Simulation summary

Within PBEsol, an oxygen-on-carbon substitution (O_{C}) (site 1 of 6) in TiHf4NbC6 (P3m1) (1 in 24) is found to have a DOS within ~0.4 eV of EF of 0.205 states/eV per atom.

Within TPSS, LaPdGa2Al4 (P4/mmm) is found to have a DOS within ~0.4 eV of EF of 0.241 states/eV per atom.